compound & space group & functional & result \\
\hline
Rb2LiH6B & P-4m2 & DFT-r2SCAN & V/N 14.7 Å^3/atom \\
Br$_{2}$F$_{4}$KSb & P4$_{2}$/m & DFT-r2SCAN & magnetic moment per atom 0.00 Bohr magnetons per atom \\